| compound | case | theory | remark | E_pot relative to the resting slab plus the isolated projectile [eV] |
|---|---|---|---|---|
| bare MgO(100) surface | one impact of a neutral 50 eV Ar atom, incident along the normal, on a line that passes 1.09 Å from O at the top and 1.11 Å from Mg at the top, slab at 0 K, at the moment of the greatest force on the projectile | r2SCAN | not checked against measurements; one trajectory, not a mean | 19.43 |
| single free layer of graphene | one impact of a neutral 25 eV F atom, incident along the normal, on a line that passes 1.10 Å from C at the top and 1.11 Å from C at the top, slab at 0 K, at the moment of the greatest force on the projectile | PBEsol on r2SCAN geometries | not checked against measurements; one trajectory, not a mean | 11.47 |
| amorphous SiO2 with Si-CH3 at a density of 4.1 nm⁻² | one impact of a neutral 25 eV Ar atom, incident along the normal, aimed at a point 0.1 Å from the middle of the widest gap between the top atoms, on a line that passes 1.83 Å from O 1.7 Å below the top and 1.53 Å from O 2.5 Å below the top, slab at 0 K, at the moment of the greatest force on the projectile | r2SCAN+rVV10 on r2SCAN geometries | not checked against measurements; one trajectory, not a mean; a learned potential made the glass | 11.62 |
| clean monoclinic HfO2(-111) surface | one impact of a neutral 50 eV Ar atom, incident at 75° from the normal, on a line that passes 0.52 Å from O at the top and 1.84 Å from Hf 0.9 Å below the top, slab at 0 K, at the moment of the greatest force on the projectile | r2SCAN | not checked against measurements; one trajectory, not a mean | 14.16 |
| F-modified Si(100) (13.5 F nm⁻² added to the bare p(2×2) buckled-dimer reconstruction) | one impact of a neutral 25 eV Kr atom, incident along the normal, aimed at a point 0.1 Å from the highest Si atom, on a line that passes 1.30 Å from F 0.8 Å above the top and 1.50 Å from F 0.6 Å above the top, slab at 0 K, at the moment of the greatest force on the projectile | RPBE on r2SCAN geometries | not checked against measurements; one trajectory, not a mean | 10.76 |
| initially bare Cu(111), after adding 9.1 Cl per nm² | one impact of a neutral 25 eV Ar atom, incident along the normal, aimed at a point 0.1 Å from the highest Cu atom, on a line that passes 1.83 Å from Cl 1.6 Å above the top and 1.97 Å from Cl 1.6 Å above the top, slab at 0 K, at the moment of the greatest force on the projectile | PBEsol on r2SCAN geometries | not checked against measurements; one trajectory, not a mean | 10.91 |
| rearranged form of bare β-Si3N4(0001) | one impact of a neutral 50 eV Ar atom, incident at 30° from the normal, on a line that passes 0.99 Å from N 1.7 Å below the top and 1.98 Å from Si 1.9 Å below the top, slab at 0 K, at the moment of the greatest force on the projectile | RPBE on r2SCAN geometries | not checked against measurements; one trajectory, not a mean | 22.11 |
| amorphous Al2O3 with no surface termination | one impact of a neutral 5 eV H atom, incident along the normal, on a line that passes 0.79 Å from O 0.6 Å below the top and 0.88 Å from Al 1.2 Å below the top, slab at 0 K, at the moment of the greatest force on the projectile | PBEsol on r2SCAN geometries | not checked against measurements; one trajectory, not a mean; a learned potential made the glass | 3.97 |